First-principles data

r2SCAN+SOC predicts that conduction electrons in Ag3InP2O8 (space group #12) has a thermopower at 900 K for a doping level of 1e+18 cm⁻³ of -532 μV/K, a thermopower at 900 K for a doping level of 1e+19 cm⁻³ of -336 μV/K and a thermopower at 900 K for a doping level of 1e+20 cm⁻³ of -154 μV/K.

DFT-r2SCAN predicts that CsCl-type InLa has a La RMS displacement per axis at 298 K of 0.127 angstrom and an In RMS displacement per axis at 298 K of 0.142 angstrom.

DFT-r2SCAN predicts that Na2K4TeO6 (space group #14) has a max. polar LO freq. of 630 cm^-1.

r2SCAN+U predicts that MnInB2O6 (space group #2) (at 600 kelvin) has a median free path of the heat carriers of 19 nm, a median group velocity of heat-carrying phonons of 3.5 km s⁻¹ and a thermal-conductivity-weighted median phonon lifetime of 4.5 ps.